Compound; Method; C33 [GPa]; C44 [GPa]; C66 [GPa]
alpha-Ti3SiC2; vdW-DF-cx; 366; 161; 143